According to transition-state theory on optB88-vdW//r²SCAN+rVV10 (no better than guessing on published processes), the initial uptake of tetrakis(dimethylamido)hafnium after the inhibitor 3-hexyne (100 Pa; a layer with a one-molecule gap in each cell wherever it stays) on uncovered W(110) compared with OH/NH-terminated β-Si3N4(0001) (6.0 and 6.0 per nm² respectively) (precursor at 10 Pa) (remark: r2SCAN+rVV10 missed its lab check on sticking probabilities; first steps on ideal surfaces, not a film's selectivity; the slab has a lower form; this approach missed its lab check on selectivity; uptake on W(110) is rough) has an orders of magnitude in uptake-rate ratio, W(110) over hydroxylated Si3N4, at 150 °C of -7.8, an orders of magnitude in uptake-rate ratio, W(110) over hydroxylated Si3N4, at 250 °C of -8.4 and an orders of magnitude in uptake-rate ratio, W(110) over hydroxylated Si3N4, at 350 °C of -8.7.